compound & space group & case & method & result & measured \\
\hline
TaNbO5 & Pmc21 & - & PBE & cell volume per atom 17.8 Å³ per atom & - \\
MgCu2 & Fd-3m & - & vdW-DF & lowest optical-branch frequency at the BZ center (negative for an imaginary mode) 91.77 1/cm & - \\
indium antimonide (InSb) & Immm & - & revTPSS & formation energy -0.03 eV atom⁻¹ & InSb (zincblende, F-43m): formation enthalpy = -30.5 kJ/mol (300 K) \\
iron selenide (FeSe) & - & free-standing 2D crystal & SevenNet-0 (machine-learned potential) & lowest optical-branch frequency at the BZ center (negative for an imaginary mode) 103.8 1/cm & - \\
ordered ZnGa0.5Al1.5O4 & Cm & uniaxial [001] strain of -3%, laterally clamped & vdW-DF-C09 & electron band mass 0.30 mₑ & - \\
rutile hafnium oxide & - & - & PBEsol & lowest optical-branch frequency at the BZ center (negative for an imaginary mode) 92.14 1/cm & - \\
CoPd2Ni & P3m1 & - & PBEsol & cell volume per atom 12.7 Å³ per atom & - \\
Cs2Fe2As2O9 & P-1 & - & PBE+U & lattice constant a 5.249 angstrom; b-axis lattice constant 7.527 angstrom; unit-cell edge length c 8.455 angstrom & - \\
MgScGaSnN4 & Pm & biaxially strained by +3.6% in the (100) plane & PET-OMAD-S (machine-learned potential) & E(ε) − E(0) 22.53 meV atom⁻¹; ⟨σ∥⟩ (tension positive) 7.053 GPa & - \\
ordered Ga0.6Al0.4As0.8Sb0.2 & R3m & +1.6% (0001) biaxial strain, out-of-plane dimension fixed & PET-MAD-S 1.6 (machine-learned potential) & E(ε) − E(0) 5.516 meV atom⁻¹; ⟨σ∥⟩ (tension positive) 2.238 GPa & - \\
ScTeCl & - & free-standing 2D crystal & r2SCAN & lowest optical-branch frequency at the BZ center (negative for an imaginary mode) 125.5 1/cm & - \\
SnGe7 & R3m & +3% biaxial strain in the (0001) plane & GFN1-xTB (tight binding) & cell volume per atom 26.2 Å³ per atom & - \\